First-principles data

Within HSE06, As substituting for Se (next to 1 Ta and 2 W) in a sheet of TaWS2Se2 (1 in 12) (remark: doubtful: it includes the strain energy of another functional's geometry) is found to have a substitution energy of 1.67 eV.